DFT results

Task: estimate the r²SCAN+U result for monoclinic W2SrO6 (C2/m).
Answer: percentage change in lattice constant a for a volume change of 1% 0.17, percentage b-axis strain at 1% volumetric strain 0.11 and percent change in lattice parameter c per 1% change in volume 0.72

Q: What does r²SCAN+U give for monoclinic VMn2O5 (C2/c) (temp. 300 K)?
A: The intragranular κ_lat along the a axis (grain size 100 nm) is 4.1 W/m·K, the b-axis lattice thermal conductivity of a single 100 nm grain is 2.7 W/m·K and the intragrain lattice thermal conductivity along c for a grain size of 100 nm is 2.7 W/m·K.